{"compound": "rock-salt INa(110) surface", "system": "t_film = 9.1 Å", "method": "PET-OMat-S (machine-learned potential)", "surface formation energy [J/m^2]": 0.2}
{"compound": "B20 RuSi(001) surface", "system": "t_film = 7.1 Å", "method": "DFT-PBE", "surface formation energy [J/m^2]": 2.1}